First-principles data

According to transition-state theory on r²SCAN+rVV10, the etch step (*O)2SiF2 + FNO(g) → (*O)SiF3 + *ONO (FNO breaking the Si-O back bond; once the site has reacted with 1 HF) on a-SiO₂ with 4.1 F atoms/nm² (central Si with r(Si–F) = 1.56, 1.57 Å and r(Si–O) = 1.60, 1.60 Å before reaction, scissile bond 1.60 Å, A_cell = 1.45 nm²) (remark: this method missed its lab check on barriers; a lower path may exist; one patch of a glass that a learned potential made; one site of one small amorphous model; the surface is metastable, as it has a lower form) has a log10 of the rate of crossing the barrier in s⁻¹ (from the gas at 1 Torr, per free site, 25 °C) of 1.7, a log10 of the rate of crossing the barrier in s⁻¹ (from the gas at 1 Torr, per free site, 250 °C) of 1.3, a log10 of the rate of crossing the barrier in s⁻¹ (from the gas at 1 Torr, per free site, 600 °C) of 1.2, a log10 of the rate constant of crossing the barrier in s⁻¹ (from the adsorbed state, 25 °C) of 5.9, a log10 of the rate constant of crossing the barrier in s⁻¹ (from the adsorbed state, 250 °C) of 8.1 and a log10 of the rate constant of crossing the barrier in s⁻¹ (from the adsorbed state, 600 °C) of 9.3.